Computed values

- Zn5SeTe4(100) (I-4m2, no. 119), d_slab = 6.4 Å: DFT (LDA) E_vac − E_CBM 3.73 eV
- Mg4La2PtAg (Amm2), (010) surface, 4.4 Å film: HISS density of states within about 0.2 eV of the Fermi energy 0.611 states/eV per atom